Simulation summary

formula & theory & remark & ΔE$_{rxn}$ (species adsorbed separately) [eV] \\
\hline
conversion of the ring species cyclo[CCH$_{2}$CH$_{2}$CHCCH$_{2}$CH$_{2}$CH]* to cyclo[CCH$_{2}$CH$_{2}$CHCCHCH$_{2}$CH]* with release of H* onto Ir(111) & RPBE//rev-vdW-DF2 & not checked against measurements & -0.30 \\